First-principles data

- amorphous HfO2 with 6.7 OH per nm², reaction O-[C3H9Si]* + ZrCp(NMe2)3 → O-Zr(C5H5)(NMe2)2* + [C3H9Si]NMe2 (ZrCp(NMe2)3 = (cyclopentadienyl)tris(dimethylamido)zirconium) at a full inhibitor layer of (dimethylamino)trimethylsilane (bound by SiMe3(NMe2) + H* → SiC3H9* + C2H7N; 2.5 per nm²), less one molecule per cell,, 1.19 nm² cell: r2SCAN+rVV10 (remark: not checked against measurements; one patch of a glass that a learned potential made) ΔE_rxn (separated reactants → adsorbed products) -1.37 eV, ΔE_r for non-interacting reactants going to non-interacting products -0.70 eV